{"formula": "TaAu₃", "sg": "P6̄m2", "xc": "DFT-r2SCAN", "unscreened Drude plasma energy [eV]": 5.65, "lowest principal unscreened plasma frequency [eV]": 4.61, "lowest bulk plasmon energy [eV]": 12.01, "plasmonic figure of merit −ε′/ε″ at 633 nm": 0.62, "opaque-surface solar absorptance α_sol [%]": 35, "light transmittance τv of a 10 nm layer [%]": 22}
{"formula": "Pd6PtZn5", "sg": "Immm", "xc": "DFT-r2SCAN", "unscreened Drude plasma energy [eV]": 5.30, "lowest principal unscreened plasma frequency [eV]": 4.59, "plasmonic figure of merit −ε′/ε″ at 633 nm": 0.36, "opaque-surface solar absorptance α_sol [%]": 36, "light transmittance τv of a 10 nm layer [%]": 26, "hyperbolic bandwidth [eV]": 0.00}
{"formula": "La₂TaIr₃Si₄", "sg": "P4̄m2", "xc": "DFT-r2SCAN", "unscreened Drude plasma energy [eV]": 3.46, "lowest principal unscreened plasma frequency [eV]": 2.32, "lowest bulk plasmon energy [eV]": 16.23, "opaque-surface solar absorptance α_sol [%]": 46, "light transmittance τv of a 10 nm layer [%]": 30, "hyperbolic bandwidth [eV]": 0.00}
{"formula": "Sr₃Mg₂Cu₄", "sg": "C2/m", "xc": "DFT-r2SCAN", "unscreened Drude plasma energy [eV]": 4.10, "lowest principal unscreened plasma frequency [eV]": 2.74, "lowest bulk plasmon energy [eV]": 8.14, "plasmonic figure of merit −ε′/ε″ at 633 nm": 1.3, "opaque-surface solar absorptance α_sol [%]": 28, "light transmittance τv of a 10 nm layer [%]": 46}